DFT results

compound & symmetry & theory & energy of formation [eV per atom] \\
\hline
BaZnPH & P3m1 & DFT (PBEsol) & -0.7 \\